two-atom system of uncharged Be and Nb in free space, lowest state found, classical two-body scattering using the repulsive portion of V(R), COM collision energy by scalar-relativistic Hartree-Fock (remark: not checked against measurements) => diffusion cross section at 100 eV 2.28 Å², diffusion cross section at 300 eV 1.21 Å², diffusion cross section at 1000 eV 0.531 Å², diffusion cross section at 3000 eV 0.213 Å²
TiCl₄ on clean 4H-SiC(112̄0), non-dissociative adsorption, θ = 0.93 nm⁻² by RPA@PBEsol//r2SCAN+rVV10 (remark: not checked against measurements) => ΔE_ads (negative means binding) -2.88 eV
Ir(111) with one fcc-bound O atom per four top-layer Ir atoms (2×2 periodicity), intact adsorbed AlCl3, surface coverage 0.98 nm⁻² by r2SCAN on r2SCAN+rVV10 geometries => surface work function in the presence of the adsorbate 6.35 eV
MeCHO adsorbed on bare Cu(111), non-dissociative adsorption, θ = 1.14 nm⁻² by r2SCAN+rVV10 (remark: this method missed its lab check) => ΔE_ads (negative means binding) -0.51 eV
amorphous InGaZnO4 of low density (4.75 g/cm³), O atom (neighbours Zn at 1.83 Å (which has 3 O), Ga at 1.88 Å (4 O), In at 2.08 Å (4 O); 3.21 Å from the defect) at an O vacancy (charge +2; the missing O was bonded to 2 In and 1 Zn; nearest metals Zn at 2.4 Å, Zn at 2.8 Å, In at 2.9 Å, Ga at 3.9 Å and Zn at 4.0 Å) by r2SCAN ΔSCF (remark: not checked against measurements; a learned potential made the glass; includes a lasting rearrangement of the glass; without the cell's charged background, about 0.2 eV higher per unit of positive charge) => O 1s XPS binding energy shift vs. the mean over O atoms in the defect-free film 0.52 eV
bare Mo(110) surface, ordered monolayer of the sulfonic acid C4H10O3S (R-SO3H → RSO3* + ½ H2, R = butyl), areal density 3.58 nm⁻², 1-molecule supercell by rev-vdW-DF2 (remark: this kind of calculation missed its lab check; such tilts were far too large) => chain tilt angle from the surface normal 67 deg
SiH₄ on acac-precovered Rh(111) (1.9 acac/nm²), 1.57 nm² cell, acac: acetylacetonate by rev-vdW-DF2 (remark: this method missed its lab check on clean surfaces; an adsorbed state may be short-lived; it may split as it lands) => binding energy to the surface (negative if bound) -0.40 eV
titanium disilicide (Fddd, no. 70), Sn diffusion via vacancies, substitutional on the Si site, paired with a Si vacancy, a < b < c setting, chemical potentials limited by the elemental phases or spontaneous vacancy formation, competing compounds neglected by r2SCAN (remark: this method missed its lab check; diffusion in real samples may be far faster) => activation energy of diffusion with equilibrium vacancies, Ti-rich 2.11 eV, activation energy of diffusion with equilibrium vacancies, Si-rich 2.91 eV
bixbyite In2O3 (Ia-3), interstitial F, charge 0, spin 1/2, about C1 symmetry, nucleus: In with 6 O at 2.16 to 2.26 Å and 1 F at 2.17 Å, 2.17 Å from the atom with the most spin by r2SCAN on HSE06 geometries (remark: the isotropic part lacks core polarization) => Fermi contact hyperfine parameter a of ¹¹⁵In -68.6 MHz, axial hyperfine parameter b for indium-115 (with A∥ = a + 2b) -1.15 MHz
hydrogen-terminated silicon (100)-(2×1) with singly capped dimer atoms, modified by adding 1.7 × 10¹⁴ cm⁻² of HF, recoil ejection of F from the surface, 7.781 eV primary knock-on atom F, 0.13 Å deeper than the outermost atom, 1 F–Si bond to the slab, directed along the normal toward vacuum, 1.18 nm² cell, 0 K, one simulation by r2SCAN molecular dynamics => normal component of the F kinetic energy after 6.26 fs 6.36 eV, normal component of the F kinetic energy after 13.45 fs 4.45 eV, normal component of the F kinetic energy after 20.51 fs 3.17 eV, normal component of the F kinetic energy after 31.01 fs 1.96 eV, normal component of the F kinetic energy after 43.01 fs 1.32 eV, normal component of the F kinetic energy after 58.01 fs 0.97 eV
two-atom system of uncharged Cr and W in free space, lowest-energy electronic solution found, vs. two non-interacting atoms by scalar-relativistic ωB97M-V (remark: not checked against measurements; lacks spin-orbit coupling, which matters here) => interaction energy ΔE_int at 1 Å 120.7 eV, interaction energy ΔE_int at 1.1 Å 69.37 eV, interaction energy ΔE_int at 1.2 Å 38.91 eV, interaction energy ΔE_int at 1.3 Å 20.86 eV, interaction energy ΔE_int at 1.4 Å 10.47 eV, interaction energy ΔE_int at 1.5 Å 4.808 eV
methyl-terminated OSG (SiCOH) with Me/Si = 1.0 (Si₂₂C₂₂O₃₃H₆₆ cell), reaction Si-O + HBr → Si-Br + H-O of one molecule with one Si-O bond, at one 1.64 Å bond picked for a low transition state, with the attacked Si bonded to O at 1.62, O at 1.64, O at 1.65 and C at 1.84 Å, and the leaving O to 2 Si at an angle of 127° to the bond, in the product by r2SCAN+rVV10 (remark: the glass is a bond-switching model) => Bader charge on Si at the site of attack 3.02 e, Bader charge of the leaving oxygen -1.47 e, net atomic charge of the molecule's Br from Bader analysis -0.70 e, partial charge (Bader) on the transferred H 0.63 e
iPrOH adsorbed on amorphous Si3N4 with 4.3 NH2 and 4.3 NH per nm², coverage 0.86 per nm², intact by ωB97M-V//r2SCAN+rVV10 (remark: not checked against measurements; one small patch, and a learned potential made the glass; the surface is metastable, as it has a lower form) => ΔE_ads (negative means binding) -0.88 eV
the aqueous cleavage of the Si-C bond of Si(OH)3-CH2SiH3 (a cluster model of SiC or SiCO) by OH⁻, no further explicit waters, etchant at 1 mol/L, associative path by PBE0-D3(BJ)/SMD//B3LYP-D4 (remark: this method missed its lab check; with so few waters the separated reactants lie too high, so the etchant seems too reactive) => maximum Gibbs energy rise from the reactants or any minimum to a later transition state at 25 °C 86.0 kJ/mol, lg(k/s⁻¹) per bond from Eyring theory at 25 °C and c(etchant) = 1 mol/L -2.3
two-atom system of uncharged In and Lu in free space, lowest state found, head-on (180° c.m. scattering), c.m. energies by scalar-relativistic Hartree-Fock (remark: not checked against measurements) => internuclear separation at closest approach for E = 1 eV 2.353 Å, internuclear separation at closest approach for E = 3 eV 2.169 Å, internuclear separation at closest approach for E = 10 eV 1.865 Å, internuclear separation at closest approach for E = 30 eV 1.552 Å, internuclear separation at closest approach for E = 100 eV 1.230 Å, internuclear separation at closest approach for E = 300 eV 0.968 Å
monoclinic HfO2 (P21/c), Mg on Hf's site, net spin 0 μB at charge 0 and 1 μB at charge -1 by r2SCAN (remark: one charge is never the lowest (negative U); from an extrapolated curve; such values missed their lab check) => relaxation energy in charge state 0, from the equilibrium geometry of charge state -1 1.61 eV
gas-phase reaction Ta((CH3)3CN)(N(CH3)2)3 → Ta(N(CH3)2)3 + (CH3)3CN by r2SCAN-D4//PBE0-D3(BJ) (remark: not checked against measurements; a species has a lower, rearranged form) => ΔHr(T = 298 K) 581.7 kJ/mol
gaseous WI5⁻, triplet, anion of: tungsten pentaiodide by ωB97X-D3(BJ) => zero-point vibrational energy 0.089 eV, lowest harmonic vibrational frequency 33 1/cm, ω_max (harmonic) 237 1/cm
Al(CH3CH(CH2)CH3)2(dmap) adsorbed on Al-terminated θ-CuAl2(001), dmap: 1-dimethylamino-2-propoxide by optB88-vdW//rev-vdW-DF2 (remark: the same calculation in rev-vdW-DF2 missed its lab check on binding energies) => ΔG_ads (harmonic approximation, 200 °C, 10 Pa) -0.46 eV, ΔG_ads (harmonic approximation, 300 °C, 10 Pa) -0.15 eV, ΔG_ads (harmonic approximation, 400 °C, 10 Pa) 0.15 eV
clean Ru(0001) surface, reaction MeSH → CH3S* + H* (by C-H scission; MeSH = methanethiol), 10 Pa gas pressure, 1.01 nm² cell by transition-state theory on r2SCAN+rVV10 (remark: this method missed its lab check on sticking probabilities; with estimated vibrations) => log10 A (s⁻¹), reaction from the adsorbed state, 250 °C 12.5, log10(k/s⁻¹) from the adsorbed state at 250 °C 7.7
the gas-phase dissociative electron attachment e⁻ + CFBrI2 → CFI2⁻ + Br by PBE0-D3(BJ)//ωB97X-D3(BJ) (remark: not checked against measurements) => reaction threshold energy from thermochemistry at 0 K 0.02 eV
gaseous ZrCp(NMe2), name: (cyclopentadienyl)(dimethylamido)zirconium by ωB97M-V//ωB97X-D3(BJ) (remark: not checked against measurements) => vertical ionization energy 5.41 eV, adiabatic ionisation energy to the rearranged cation 5.17 eV, vertical first electron affinity 0.07 eV
gas-phase ligand exchange MoH2Cp2 + AlCl3 → MoH2CpCl + AlCpCl2 by ωB97X-D3(BJ) => singlet TS entropy with respect to the isolated reactants (step 2 of 2, 298 K, 1 bar) -165.0 J/(mol K), ΔZPE‡ relative to separated reactants (singlet path, step 2 of 2) -1.1 kJ/mol
the gas-phase reaction P(OEt)3 → PH(OEt)2 + MeCHO by transition-state theory on PBE0-D3(BJ) (remark: not checked against measurements) => log10 of the HPL rate constant k∞ in s⁻¹ at 200 °C -14.8, log10 of the HPL rate constant k∞ in s⁻¹ at 300 °C -9.9, log10 of the HPL rate constant k∞ in s⁻¹ at 400 °C -6.5
gas-phase oxidative addition Ru(chd)(CO)2 + SiH2Cl2 → RuH(SiHCl2)(chd)(CO)2, chd: 1,3-cyclohexadiene by ωB97X-D3(BJ) => Hirshfeld stockholder charge of the first reactant's ruthenium atom 0.30 e, second reactant's reacting Si–H bond length 1.47 Å, Mayer bond index for the Si-H bond that reacts in the second reactant 0.94, Hirshfeld (stockholder) charge of silicon in the second reactant 0.35 e
α-quartz silica, B–P defect pair (B_{Si}–P_{Si}), charge +1, spin 1/2, about C1 symmetry, nucleus: O with 1 B at 1.39 Å and 1 Si at 1.61 Å, 2.45 Å from the atom with the most spin by r2SCAN on HSE06 geometries (remark: in a test radical the isotropic part was over 25% off the all-electron value) => isotropic hyperfine interaction with the oxygen-17 nucleus -4.20 MHz, anisotropic part b of the ¹⁷O hyperfine interaction (A∥ = a_iso + 2b) -8.80 MHz
rutile titanium dioxide (P4₂/mnm, no. 136), interstitial H (Hᵢ), charge state +1 by r2SCAN (remark: such values missed their lab check) => O 1s EB(defective) − EB(pristine) in the initial-state picture for an atom 1.0 Å from the defect centre 0.74 eV, O 1s EB(defective) − EB(pristine) in the initial-state picture for an atom 2.0 Å from the defect centre -0.04 eV, O 1s core-electron binding energy shift ΔCEBE referenced to defect-free bulk (initial-state model, mean of 2 atoms at a distance of 2.2 Å from the defect centre) -0.04 eV, O 1s core-electron binding energy shift ΔCEBE referenced to defect-free bulk (initial-state model, mean of 2 atoms at a distance of 2.4 Å from the defect centre) -0.04 eV, O 1s EB(defective) − EB(pristine) in the initial-state picture for an atom 2.9 Å from the defect centre -0.03 eV, O 1s core-electron binding energy shift ΔCEBE referenced to defect-free bulk (initial-state model, mean of 2 atoms at a distance of 3.2 Å from the defect centre) -0.02 eV
In-substituted wurtzite GaN (33.3% cation-site substitution), (0001) thin film under +1% biaxial strain, one quasirandom Ga₃₂In₁₆N₄₈ supercell by r2SCAN (remark: the same calculation in r2SCAN+rVV10 missed its lab check) => basal-plane high-frequency permittivity ε∞,11, 3 ∥ c 6.25, ε∞,∥ 6.37
an O vacancy in amorphous In-Ga-Zn oxide (In:Ga:Zn = 5:1:3), 168-atom sample no. 3 by DD-PBE0 (remark: a learned potential made the glass; not checked against measurements) => minimax barrier for long-range diffusion starting at the lowest-energy site, charge state +2 1.63 eV
amorphous Ga-Zn oxide (Ga:Zn = 1:1), O atom (neighbours Ga at 1.85 Å (which has 4 O), Ga at 1.87 Å (3 O), Ga at 2.00 Å (5 O); 2.74 Å from the defect) at an O vacancy (charge +1; the missing O was bonded to 3 Ga; nearest metals Ga at 1.6 Å, Ga at 1.9 Å, Ga at 2.7 Å, Zn at 3.2 Å and Zn at 3.2 Å) by LAK on r2SCAN geometries (remark: a learned potential made the glass; this form is never the stable one in HSE06) => site-projected s spin magnetisation (PAW sphere) 0.007 electrons, l = 1 projected spin population in the atom's PAW augmentation sphere 0.083 electrons
amorphous gallium-zinc oxide (1:2 Ga:Zn), O atom (bonded to 1 Ga and 3 Zn at 1.90 to 2.24 Å), defect-free, melt-quenched sample 2 by r2SCAN (remark: such values missed their lab check; a learned potential made the glass) => ¹⁷O NMR quadrupolar coupling parameter C_Q -2.61 MHz, quadrupolar asymmetry 0.57
bare NiAl(110) surface, intact adsorbed Mo(CO)6, surface coverage 1.08 nm⁻² by r2SCAN on r2SCAN+rVV10 geometries (remark: at best metastable, as a reacted form is lower) => surface work function in the presence of the adsorbate 4.82 eV